Computed values

When Hᵢ in wolframite-type scandium orthotantalate is calculated with r2SCAN with HSE06 band edges (remark: further charges may be stable), the (+1/−1) transition level above the valence band is 4.65 eV and the (+1/−1) transition level below the conduction band is 1.15 eV.
We ran DD-RSH-CAM on V_S in ordered Hg₀.₇₅Zn₀.₂₅S (P4̄3m) and found that its (+2/0) transition level above the valence band is 1.01 eV and its (+2/0) transition level below the conduction band is 0.28 eV.
We ran PBE0 on Si on Y's site next to Si on Y's site in cubic Y2O3 (Ia-3) and found that its (+3/+2) triple donor level above the valence band is 0.93 eV.
When the (V_O + F_O) complex in monoclinic zirconium oxide (P2₁/c) is calculated with r²SCAN, the (+3/+2) triple donor level above the valence band is 2.76 eV, the (+2/+1) double donor level above the valence band is 3.12 eV, the (+1/0) donor level above the valence band is 3.88 eV and the (0/−1) acceptor level above the valence band is 4.21 eV.
We ran HSE on V_O in MgO₂ (magnesium dioxide) (Pa3̄) and found that its (0/−1) acceptor level above the valence band is 3.54 eV, its (0/−1) acceptor level below the conduction band is 2.82 eV, its (−1/−2) double acceptor level above the valence band is 4.22 eV and its (−1/−2) double acceptor level below the conduction band is 2.13 eV.
We ran DD-RSH-CAM on Hᵢ in ordered CdSe₀.₇₅S₀.₂₅ (Pmn2₁) (remark: further charges may be stable) and found that its (+1/−1) transition level above the valence band is 2.20 eV and its (+1/−1) transition level below the conduction band is 0.05 eV.
When Caᵢ in CaAl₂O₄ (calcium monoaluminate) (P2₁/m) is calculated with r2SCAN with HSE06 band edges (remark: further charges may be stable), the (+2/+1) double donor level above the valence band is 5.23 eV and the (+2/+1) double donor level below the conduction band is 1.66 eV.
When the (Cd_Ga + Cd_Ga) complex in GaN (gallium(III) nitride) is calculated with HSE, the (+1/0) donor level above the valence band is 0.05 eV, the (+1/0) donor level below the conduction band is 3.15 eV, the (0/−1) acceptor level above the valence band is 0.38 eV, the (0/−1) acceptor level below the conduction band is 2.82 eV, the (−1/−2) double acceptor level above the valence band is 1.33 eV and the (−1/−2) double acceptor level below the conduction band is 1.87 eV.
When F on O's site in BaZn2(AsO4)2 (P21/c) (site 4e at 0.44 0.64 0.62) is calculated with r2SCAN with HSE06 band edges, the (+1/−1) transition level above the valence band is 3.23 eV and the (+1/−1) transition level below the conduction band is 1.96 eV.
We ran r²SCAN on the (S_O + La_Hf) complex in monoclinic hafnium dioxide (P2₁/c) (remark: a level of La_Hf–S_O may be missing) and found that its (+1/−1) transition level above the valence band is 1.51 eV.
When Al_Te in paratellurite (tellurium(IV) oxide) is calculated with r2SCAN with HSE06 band edges (remark: further charges may be stable), the (−1/−3) transition level above the valence band is 3.68 eV and the (−1/−3) transition level below the conduction band is 0.47 eV.
When O on P's site in ZnIn2SnP4 (I-42m) is calculated with r2SCAN with HSE06 band edges, the (+1/−1) transition level above the valence band is 0.99 eV and the (+1/−1) transition level below the conduction band is 0.47 eV.